Calculated properties

When C11H15N5O3S (space group P21) is calculated with r²SCAN + SOC, the valence spin splitting is 0.00 meV and the conduction spin splitting is 0.00 meV.